Calculated properties

Within optB88-vdW, orthorhombic ScCuOS (Pmm2, no. 25) (remark: doubtful: the gap is so narrow that the bands may be inverted) is found to have an average electron effective mass of 0.71 m0.
orthorhombic Ga₂BP₃ (Imm2, no. 44) (-1.5% isotropic strain within the (001) plane) was studied in DFT-PBEsol, where its average electron effective mass equals 0.29 m0.